First-principles data

* MoH((CH3)3CN)2Cl adsorbed on Mo(110): rev-vdW-DF2 (remark: a ligand is bound by another atom than usual) shortest bond from adsorbate Mo to surface Mo 2.37 Å, shortest bond from adsorbate N to surface Mo 2.06 Å, shortest bond from adsorbate Cl to surface Mo 2.58 Å, shortest bond from adsorbate H to surface Mo 2.02 Å, longest C-C bond length within the adsorbate 1.54 Å, Mo-N bond length within the adsorbate 2.11 Å